| Compound | Space group | Theory | Result |
|---|---|---|---|
| Y2CuGe4 | Amm2 | r2SCAN | N_4d(EF) of Y in states/(eV·Y atom) 0.40; N_3d(EF) of Cu in states/(eV·Cu atom) 0.11; N_4s(EF) of Ge in states/(eV·Ge atom) 0.027; N_4p(EF) of Ge in states/(eV·Ge atom) 0.20 |
| La2Pt4CuP3 | P-4m2 | r2SCAN | N_5d(EF) of La in states/(eV·La atom) 0.50; N_4f(EF) of La in states/(eV·La atom) 0.096; N_5d(EF) of Pt in states/(eV·Pt atom) 0.34; N_3d(EF) of Cu in states/(eV·Cu atom) 0.12; N_3p(EF) of P in states/(eV·P atom) 0.34 |
| LaPdAuIn2 | P4/nmm | r2SCAN | N_5d(EF) of La in states/(eV·La atom) 1.04; N_4f(EF) of La in states/(eV·La atom) 0.10; N_4d(EF) of Pd in states/(eV·Pd atom) 0.28; N_5d(EF) of Au in states/(eV·Au atom) 0.085; N_5s(EF) of In in states/(eV·In atom) 0.045; N_5p(EF) of In in states/(eV·In atom) 0.58 |
| TiZnSn | Amm2 | r2SCAN | N_3d(EF) of Ti in states/(eV·Ti atom) 1.10; N_3d(EF) of Zn in states/(eV·Zn atom) 0.011; N_5s(EF) of Sn in states/(eV·Sn atom) 0.016; N_5p(EF) of Sn in states/(eV·Sn atom) 0.13 |
| Zr4PdN2 | Cmcm | r2SCAN | N_4d(EF) of Zr in states/(eV·Zr atom) 0.74; N_4d(EF) of Pd in states/(eV·Pd atom) 0.37; N_2p(EF) of N in states/(eV·N atom) 0.10 |
| CaAu2InAl | P4/nmm | r2SCAN | N_3d(EF) of Ca in states/(eV·Ca atom) 0.41; N_5d(EF) of Au in states/(eV·Au atom) 0.084; N_5s(EF) of In in states/(eV·In atom) 0.052; N_5p(EF) of In in states/(eV·In atom) 0.45; N_3p(EF) of Al in states/(eV·Al atom) 0.53 |
| Y4CoAg3 | P4/mmm | r2SCAN | N_4d(EF) of Y in states/(eV·Y atom) 0.81; N_3d(EF) of Co in states/(eV·Co atom) 0.36; N_4d(EF) of Ag in states/(eV·Ag atom) 0.068 |
| CaMgPt2Ge2 | P-3m1 | r2SCAN | N_3d(EF) of Ca in states/(eV·Ca atom) 0.26; N_5d(EF) of Pt in states/(eV·Pt atom) 0.25; N_4s(EF) of Ge in states/(eV·Ge atom) 0.033; N_4p(EF) of Ge in states/(eV·Ge atom) 0.55 |